Computed values

* mercury tungsten sulfide HgWS2 (P-6m2, No. 187): r2SCAN+rVV10 formation enthalpy -0.67 eV atom⁻¹
* tin selenide Sn2Se3 (Pnma, No. 62), (1 0 1) surface plane: r2SCAN+rVV10 surface energy per unit area 0.27 J/m^2
* NiSn2 intermetallic (Fm-3m, No. 225): r2SCAN meta-GGA magnetic moment 0.00 μB/atom
* AgBaHSe (P4/nmm, No. 129): r2SCAN meta-GGA cell volume per atom 22.4 Å^3/atom
* Cd2Te3O8 (C2): r2SCAN meta-GGA formation enthalpy -1.16 eV atom⁻¹
* RbBiO2 (C2/c): r2SCAN meta-GGA cell volume per atom 21.4 Å^3/atom
* Al2Ga3Ni8Mn2Si (P4mm, No. 99): r2SCAN meta-GGA formation enthalpy -0.46 eV atom⁻¹
* calcium lead tin telluride CaPbSnTe3 (Imm2, No. 44), temperature: 600, bands: hse06, carriers: holes, doping: 19: r2SCAN's bands fitted to HSE06's (with spin-orbit coupling) band gap used in the calculation (HSE06 with spin-orbit coupling) 0.74 eV
* cubic perovskite BiKO3, (1 0 0) surface plane: r2SCAN meta-GGA surface energy per unit area 0.75 J/m^2
* ZrRuTe (F-43m): r2SCAN meta-GGA G-modulus 67 GPa, Young's modulus 174 GPa
* zirconium nitride Zr2N (P42/mnm, No. 136): r2SCAN meta-GGA cell volume per atom 16.1 Å^3/atom
* Ba3Ti3O12B2 (P-62m, No. 189), (10-11) surface plane: r2SCAN meta-GGA surface energy per unit area 0.93 J/m^2
* Sn2SbAs2 (R-3m, No. 166): vdW-DF3-opt2 cell volume per atom 25.6 Å^3/atom
* Nb5SiSb2 (Pnma, No. 62): r2SCAN+rVV10 theoretical bandgap energy 0.00 eV
* Ca7(CN2)3F8 (C2/m): a fit to the RPA's screening (on r2SCAN's bands) inverse screening length 1.39 Å⁻¹
* monoclinic Ga2S3, temperature: 300, bands: hse06, carriers: electrons, doping: 19: AMSET (r2SCAN's bands fitted to HSE06's, with spin-orbit coupling) electron mobility at room temperature (AMSET) 96 cm²/Vs, AMSET electron mobility along the second-best axis at room temperature 83 cm²/Vs, polar optical phonon (POP) fraction of intrinsic electron scattering at room temperature 96 %, Fröhlich scattering rate for electrons in the pristine material at room temperature 61.0 per ps, AMSET-calculated mobility at room temperature for an electron concentration of 10¹⁹ cm⁻³ 122 cm²/Vs, electrical conductivity at an electron concentration of 10¹⁹ cm⁻³ and 300 K (AMSET) 196 S/cm [measured: Ga2S3 (β, hexagonal, P63mc): electron mobility = 28 cm²/(V s)]
* magnesium platinum oxide Mg2Pt3O8 (R-3m, No. 166), temperature: 300: Boltzmann equation in PET-MAD, on a structure that the potential relaxed and DFT didn't fractional contribution of the wave-like channel to κ_ph at room temperature from the BTE using a machine-learning potential (MLP) 1.72 %, relative weight of the four-phonon channel in the scattering of phonons that carry heat, from MLIP-based Boltzmann transport at room temperature 3.2 %, Λ at κ_cum/κ_L = 0.5 (MLP-based phonon BTE, 300 K) 112.9 nm, lattice thermal conductivity κ_a at room temperature (Boltzmann transport, ML potential) 29.61 W/(m·K), lattice thermal conductivity κ_b at room temperature from BTE calculations with an ML potential 29.61 W/(m·K), lattice thermal conductivity κ_L in the c direction at room temperature from the phonon BTE with a machine learning interatomic potential 8.11 W/(m·K)
* MgGe (P4/mmm): DFT (PBEsol) magnetic moment 0.00 μB/atom
* OsAs4 (P21/c): r2SCAN+rVV10 G-modulus 86 GPa, Young's modulus 212 GPa
* Mo3O7F2 (C2, No. 5): r2SCAN, for the best-conducting or the mean polarisation lowest plasmon energy for the most conductive or the average polarisation 2.00 eV
* barium strontium bismuth fluoride Ba6SrBi3F8 (P4/mmm, No. 123): r2SCAN+rVV10 cell volume per atom 25.6 Å^3/atom
* Zr2B2N (R-3m): r2SCAN meta-GGA theoretical density 6.57 g/cm^3, E_compound − E_competing phases 51 meV atom⁻¹, energy of cohesion 7.08 eV atom⁻¹, density of states at the Fermi level 0.22 per eV per atom
* PbC2NH8I2Br (P1, No. 1): optB86b-vdW formation enthalpy -0.36 eV atom⁻¹
* actinium titanium oxide AcTiO3 (Pnma, No. 62), (1 2 1) surface plane: r2SCAN meta-GGA WF 2.83 eV